Calculated properties

compound	symmetry	functional	remark	energy of mixing from Fe3PtNi4 and Mn3PtNi4 in the C2/m structure [meV/atom]
triclinic Mn-Fe-Pt-Ni compound Mn5FePt2Ni8	P-1, No. 2	r2SCAN meta-GGA	doubtful	1.402